We ran GGA-PBEsol on the (0001) Ba1 Pb3 surface (#166) (d_slab = 22.9 Å) and found that its average DOS within approximately ±0.2 eV of the Fermi level is 0.509 states/eV per atom.
We ran GGA-PBE on the (001) surface of AgFeAs (P4/nmm) (12.2 Å film) (remark: doubtful) and found that its average DOS within approximately ±0.2 eV of the Fermi level is 0.504 states/eV per atom.
We ran GGA-PBE on a neutral Ge-on-Zr antisite defect (Ge_Zr) (site 2 of 2) in Ge1 O8 Si1 Zr2 (#5) (24-atom supercell, elemental reference states) (remark: doubtful: it includes the strain energy of another functional's geometry) and found that its defect formation energy is 7.41 eV.
When the (100) FeB-type titanium monosilicide surface (#62) (d_slab = 13.1 Å) is calculated with GGA-PBE, the work function φ is 2.94 eV.
When a W dopant on a Zr site (W_Zr) in ordered Zr₀.₅Ti₀.₅H₂ (#12) (1-in-4 replacement) is calculated with MS2 (remark: doubtful: it includes the strain energy of another functional's geometry), the energy of substitution is 3.01 eV.
When a two-dimensional (2D) nanosheet of ordered Hf₀.₅Zr₀.₅Se₂ (#11) (N = 2 layers) is calculated with PBE+D3(BJ), the hole conductivity effective mass (directional harmonic mean) is 0.175 m₀.
We ran GGA-PBEsol on Cd3 S2 Te2 Zn1 (#35) and found that its electron effective mass is 0.07 m₀.
When boron substituting for zinc (site 1 of 2) in trigonal BeZn5O6 (P31m, #157) (6.67% B) is calculated with GGA-PBEsol, the computed maximum gap around the Fermi energy is 1.257 eV and the computed energy of the lowest unoccupied state relative to the highest occupied state is 0.000 eV.